Computed values

| Compound | Space group | lab value | Theory | ion-clamped dielectric constant (r²SCAN) |
|---|---|---|---|---|
| monoclinic gallium(II) telluride | #12 | electronic permittivity = 6.2 | DFT-r2SCAN | 8.74 |
| monoclinic indium niobate | - | - | DFT-r2SCAN | 4.80 |
| RuMo₂Se₄ | #2 | - | DFT-r2SCAN | 15.59 |
| Ca₂Ge₃O₈ | #12 | - | DFT-r2SCAN | 3.40 |
| La₄Ga₆O₁₅ | #46 | - | DFT-r2SCAN | 3.85 |
| SbAs3Te6 | P21/m | - | DFT-r2SCAN | 24.86 |
| BaAu₂SnS₄ | #20 | - | DFT-r2SCAN | 6.86 |
| CuCdAlS₃ | #8 | - | DFT-r2SCAN | 6.07 |